Computed values

Compound & Symmetry & Case & Theory & Remark & Result \\
\hline
CrI3 & - & sheet & vdW-DF2 & - & VBM depth below vacuum 5.7 eV \\
CuAl & P-1 & neutral vacancy on the Al sublattice (next to 3 Al and 8 Cu), 30-atom cell & PBE & - & near-Fermi-level density of states (DOS, window half-width ≈ 0.4 eV) 0.246 states/eV per atom \\
WC-type NbN & P-6m2 & (11-20) surface, 8.8 Å film & PBE & doubtful: it includes the strain energy of another functional's geometry & surface energy γ 3.0 J/m2 \\
A15 triniobium aluminide & - & Mo at the Nb position, 1 in 24 & LAK & doubtful: it includes the strain energy of another functional's geometry & substitution energy E_sub 0.0 eV \\
Mn₂P₂As₃BrCl₂ & Cm & - & HSE06 & - & maximum site-projected spin moment 4.348 μ_B \\
AlGa₂Ta & I-4m2 & - & r²SCAN & - & near-Fermi-level density of states (DOS, window half-width ≈ 0.2 eV) 0.125 states/eV per atom \\
NiPS3 & C2/m & neutral C interstitial, 30-atom cell & rev-vdW-DF2 & doubtful & total spin magnetic moment of the cell 0.364 μ_B; maximum site-projected spin moment 1.001 μ_B \\
HfSnO₄ & Cmmm & - & HSE06@PBE & - & theoretical minimum direct energy gap 4.197 eV \\
HfSnO₃ & R-3 & free-standing 2D crystal, 2 layers & rev-vdW-DF2 & - & VBM depth below vacuum 5.2 eV \\
In5GaTe3Se3 & Cm & - & vdW-DF-C09 & doubtful: it includes the strain energy of another functional's geometry & formation energy -0.4 eV/atom \\
In2Ga3As5 & C2 & (100) surface, 13.9 Å film & PBEsol & - & VBM depth below vacuum 4.7 eV \\
Zr₃HfO₈(001) surface & Immm & 6.9 Å film & AM05 & doubtful: it includes the strain energy of another functional's geometry & surface energy γ 0.8 J/m2 \\
strontium manganite & P6₃/mmc & - & r²SCAN & not the ground state & net spin moment 0.6 μB/atom \\
RbCs₅O₆ & Imm2 & - & PBE+D3(BJ) & - & directionally averaged hole effective mass (harmonic mean) 1.839 m₀; ω_max(Γ) of the simulation cell 795.4 cm⁻¹; enthalpy of mixing ΔH_mix from the Immm end members CsO and RbO 3.701 meV per atom \\
TaCr₃CN₃(11-20) surface & P3m1 & 4.1 Å film & PBEsol & doubtful & near-Fermi-level density of states (DOS, window half-width ≈ 0.2 eV) 0.822 states/eV per atom \\
MoReSe4 & Cm & sheet, 1 layer & rev-vdW-DF2 & - & work function Φ 4.4 eV \\
NiPdGeSi(001) surface & P2₁/m & 12.0 Å film & PET-OMat-S (machine-learned potential) & - & surface energy γ 1.1 J/m2 \\
Al4P3As & Amm2 & - & PBEsol & - & formation energy -0.5 eV/atom \\
KAgSiO3 & C2/c & (001) surface, 7.5 Å film & PBEsol & - & surface energy γ 0.3 J/m2 \\
In3Ga2P2As3 & R3m & (11-20) surface, 8.2 Å film & LDA & - & VBM depth below vacuum 5.2 eV \\
B1 sodium bromide(110) surface & - & 8.4 Å film & HSE06 & - & VBM depth below vacuum 6.9 eV \\
zinc silicon nitride & R3m & - & PBE & - & single-crystal elastic constant C13 80.69 GPa; single-crystal elastic constant C33 341.0 GPa; single-crystal elastic constant C44 75.39 GPa \\
TiHf₂C₃ & Immm & - & WC & - & near-Fermi-level density of states (DOS, window half-width ≈ 0.4 eV) 0.156 states/eV per atom \\
Hg₂SeTe & P3m1 & - & PBE & doubtful: it includes the strain energy of another functional's geometry & formation energy -0.2 eV/atom \\
IrCoGeSi & P21 & (100) surface, 18.4 Å film & r²SCAN & - & mean nearest-neighbor separation 2.316 Å; z_max − z_min of the slab's atomic positions 17.56 Å; shortest interatomic distance d_min 2.240 Å \\
MoCoSi & F-43m & - & PBE & - & length of lattice vector a 5.545 Å; ρ_calc 7.127 g/cm^3; mean nearest-neighbor separation 2.401 Å; average distance from Mo to its 4 nearest neighbors 2.401 Å \\
Zn₂SrSb₂(11-20) surface & P-3m1 & 4.5 Å film & PBEsol & - & mean nearest-neighbor separation 2.750 Å; z_max − z_min of the slab's atomic positions 2.703 Å; shortest interatomic distance d_min 2.622 Å \\
zinc-blende indium nitride & - & Sn at the In position, 1 in 16 & PBEsol & - & length of lattice vector a 4.994 Å; average of the 4 shortest interatomic distances from the doping site 2.096 Å; ΔV_atom/V_atom 0.286 % \\
In₂SeS & Cm & - & PBE+D3(BJ) & - & average interlayer spacing 8.209 Å \\
GeC & P63/mmc & - & rev-vdW-DF2 & - & length of lattice vector a 3.226 Å; unit-cell edge length c 7.182 Å; ρ_calc 4.342 g/cm^3; mean nearest-neighbor separation 1.863 Å; average interlayer spacing 3.591 Å \\
Ti₂Hf(11-20) surface & P-6m2 & 9.3 Å film & PET-OMAD-S (machine-learned potential) & - & surface energy γ 1.8 J/m2 \\
Al₃GaB₂N₆ & Cm & - & PBE & - & average distance from Al to its 4 nearest neighbors 1.887 Å \\